{"formula": "(0001)-cut slab of B4 (wurtzite, P63mc) AlN with 7 cationic layers and vacuum on both sides", "case": "2×2 cell, with 3 × (OH⁻ added on the positive face and H⁺ added on the negative face), doped with 1 Sc for Al per 33 Å² cell, dopants in the outermost cation layer at the polarization's negative face", "xc": "r2SCAN+rVV10", "remark": "not checked against measurements", "mean bond-vector displacement upon doping in cation plane 7, counted from the positive polarization face [Å]": 0.15}
{"formula": "(0001)-cut slab of B4 (wurtzite, P63mc) GaN with 7 cationic layers and vacuum on both sides", "case": "2×2 cell, with 3 × (OH⁻ added on the positive face and H⁺ added on the negative face), doped with 1 In for Ga per 35 Å² cell, dopants in the middle layers", "xc": "r2SCAN+rVV10", "remark": "not checked against measurements", "mean bond-vector displacement upon doping in cation plane 7, counted from the positive polarization face [Å]": 0.00}